cleavage of SiHCl3* into SiHCl2* and Cl* on NiSi(111) with Ni/Si termination and 1.9 preadsorbed EtCp per nm², 1.54 nm² of surface per periodic cell | optB88-vdW//rev-vdW-DF2 (remark: not checked against measurements) | reaction energy for separately adsorbed reactants and products -1.49 eV